First-principles data

r2SCAN+rVV10 predicts that Si dangling-bond defect of the Si_2O≡Si type near the interface of HfSiO4 on Si(001) (0.7 Å into the Si from interface 1, the upper (001) face of Si against HfSiO4, total charge 0, reaction: Si-H + H′2 → Si-H′ + HH′) (remark: one path at one site in one model; the products have a lower arrangement; the same calculation in HSE06 missed its lab check) has an E_TS − E_FS of 1.98 eV and an energy of reaction (final minus initial state) of 0.17 eV. r2SCAN+rVV10 gives the etch step (*N)SiF3 + Cl(g) → *N• + SiClF3(g) (Cl• breaking the last Si-N back bond, from the Si side; once the site has reacted with 2 HF) on amorphous Si3N4 with 4.3 F and 4.3 NH per nm² (initial first coordination shell of one Si: F at 1.57, 1.58, 1.58 Å and N at 1.67 Å, in-plane cell area 1.16 nm²) (remark: this method missed its lab check on barriers; a higher saddle may lie on the way; its edge-sharing tetrahedra may be unusually reactive; one patch of a glass that a learned potential made; one site of one small amorphous model; semilocal DFT tends to lower or remove radicals' barriers; the product is barely a minimum; the surface is metastable, as it has a lower form) an energy barrier of the back reaction from the adsorbed products of 0.02 eV. RPBE//r2SCAN+rVV10 predicts that the reaction SiCl3* + H* → SiCl2* + HCl(g) (elimination from an adsorbed fragment; the group's Cl leaves with the other site's H) at two bonded surface atoms (Ge-SiCl3 and Ge-H) on otherwise H-covered Ge(110) (1.36 nm² cell) (remark: not checked against measurements; a state with two lone dangling bonds may have a lower, spin-polarized form; other bonds change too) has a reverse barrier height with respect to the products in their adsorbed state of 0.54 eV. ωB97M-V//r2SCAN+rVV10 gives the etch step (*Si)SiF3 → *SiF + SiF2(g) (SiF2 leaving; once the site has reacted with 2 F2; Ge in place of one of the site's Si neighbours) on Si(100)-(2×1) passivated with one F per dimer atom (two per dimer) (1.18 nm² supercell) (remark: r2SCAN+rVV10 missed its lab check on barriers) an energy barrier of the back reaction from the adsorbed products of 0.24 eV. RPBE predicts that V_O defect in the interface region of Al2SiO5 on GaN(0001) (2.4 Å into the amorphous Al2SiO5 from interface 1, the Ga face, (0001), of GaN against Al2SiO5, total charge 0, reaction: Si-Si + H2 → Si-H + H-Si) (remark: one path at one site in one model; not checked against measurements) has an E_TS − E_FS of 2.14 eV. HSE06-D3(BJ)//r2SCAN+rVV10 predicts that the reaction BH3(g) → BH2* + H* (dissociative adsorption; BH2 goes to the B atom and H to the Ge atom) at the two atoms of one dimer (bare Ge and bare B) on clean Ge(001)-2x1 (2.56 nm² supercell) (remark: r2SCAN+rVV10 missed its lab check on barriers; a higher saddle may lie on the way; a lower path may exist; the saddle covers only a later part of the step; the saddle covers only part of the step) has an energy barrier of the reverse step of 0.12 eV. r2SCAN+rVV10 predicts that the reaction O-H* + (O)2Ti(NMe2)2* → (O)3Ti(NMe2)* + HNMe2 (later ligand exchange; following O-H* + Ti(NMe2)4 → O-Ti(NMe2)3* + HNMe2 and then O-H* + O-Ti(NMe2)3* → (O)2Ti(NMe2)2* + HNMe2; the grafted Ti is bonded to two O of the surface) on hydroxylated anatase TiO2(001) with 4.7×10¹⁴ cm⁻² terminal OH groups (1.28 nm² supercell) (remark: this method missed its lab check on barriers; a lower path may exist; other bonds change too; the proton has already passed before the step; the starting fragment isn't quite the equation's) has a reverse barrier height with respect to the products in their adsorbed state of 1.42 eV and an overall barrier height, largest energy difference between any state and a later, higher one, counting desorption of 1.50 eV. DFT-r2SCAN predicts that a Si dangling bond back-bonded to three O atoms near the interface of SiO2 on Si0.75Ge0.25(001) strained to Si (3.6 Å into the amorphous SiO2 from interface 2, total charge 0, reaction: Si• + NH3 → Si-NH2 + H) (remark: one path at one site in one model; the bonds that change differ from those named; an end point may not be fully relaxed; the products have a lower arrangement; not checked against measurements) has an E_TS − E_FS of 0.09 eV. HSE06-D3(BJ)//r2SCAN+rVV10 with a ωB97M-V cluster correction predicts that the reaction Zn-O-H* + InMe3 → Zn-O-InMe2* + CH4 (next cycle's ligand exchange; following O-H* + ZnMe2 → O-ZnMe* + CH4 and then O-ZnMe* + H2O → O-Zn(OH)* + CH4; the grafted Zn is bonded to one O and one OH of the surface) on (101) face of α-cristobalite (SiO2) bearing 4.9 single silanols (≡Si–OH) per square nanometre (cell area 1.63 nm²) (remark: r2SCAN+rVV10 missed its lab check on barriers; a lower path may exist; other bonds change too) has a back-reaction barrier from the surface-bound products of 1.71 eV. HSE06-D3(BJ)//r2SCAN+rVV10 gives the reaction Ge (second layer) + Si (top layer) → Ge (top layer) + Si (second layer) (direct exchange between the top two layers; the two bonded atoms swap places directly, with no adatom or vacancy to help) on clean Si(001)-(2×1) surface, ε_xx = ε_yy = +3.0% (2.51 nm² supercell) (remark: not checked against measurements; a bare dimer is flat rather than buckled in some state; a higher saddle may lie on the way; a structure isn't fully relaxed; its electronic state is in doubt; on this stretched face a flat dimer may be lower; other bonds change too) a backward barrier, largest climb from a minimum to a saddle of 2.10 eV. HISS predicts that a germanium dangling bond with two Si back-bonds and one Ge back-bond near the SiO2/Si0.5Ge0.5(001) interface, Si0.5Ge0.5 relaxed (0.5 Å into the Si0.5Ge0.5 from interface 2, total charge +1, reaction: Ge-H + H in a bond of the channel → bare Ge + H2) (remark: one path at one site in one model; the same calculation in HSE06 missed its lab check) has an E_TS − E_FS of 0.84 eV. rev-vdW-DF2//r2SCAN+rVV10 gives the etch step Cl2(g) → Cl (on 1 Hf and 1 O) + Cl (on 1 Hf), with the surface's Hf-O parted (Cl2 breaking its Cl-Cl bond) on bare monoclinic HfO2(-111) (1.31 nm² cell) (remark: not checked against measurements; a higher saddle may lie on the way; the saddle covers only a later part of the step; the saddle covers only part of the step) an E_b,rev of 0.34 eV. r2SCAN+rVV10 predicts that the oxygen vacancy near the interface of nitridation-treated SiO2 on the polar surfaces of 4H-SiC (5.6 Å into the amorphous SiO2 from interface 1, the Si face, (0001), of 4H-SiC against nitrided SiO2, total charge 0, reaction: Si-Si + HF → Si-F + H-Si) (remark: one path at one site in one model; may include a change elsewhere in the stack; more than one step, with one saddle converged; not checked against measurements) has an E_TS − E_FS of 4.08 eV. HISS predicts that DB_In (back bonds to 2 P + 1 O) near the Al2O3/InP interface on the In-terminated (001) face of InP (0.4 Å into the InP from interface 2, the lower cation-terminated (001) face of InP against Al2O3, total charge 0, reaction: In-H + H′2 → In-H′ + HH′) (remark: one path at one site in one model; the products have a lower arrangement; not checked against measurements) has an E_TS − E_FS of 0.57 eV and an energy of reaction (final minus initial state) of 0.20 eV. rev-vdW-DF2//r2SCAN+rVV10 gives the etch step *AsH2 + *AsH → *As + AsH3(g) (AsH3 forming from AsH2 and a neighbouring AsH; once the site has reacted with 3 HCl) on bare GaAs(110) (1.35 nm² cell) (remark: not checked against measurements; the initial surface may have a lower form; the product's form varies between like surfaces) an energy barrier for the back reaction from the adsorbed product complex of 0.53 eV. r2SCAN+rVV10 gives the reaction NH3(g) → NH2* + H* (dissociative adsorption; NH2 goes to the Ga atom and H to the N atom) at two bonded surface atoms (bare Ga and bare N) on clean GaN(10-10) surface under −1.5% in-plane strain (1.28 nm² supercell) (remark: this method missed its lab check on barriers; a state may be no true minimum) an energy barrier of the reverse step of 1.18 eV.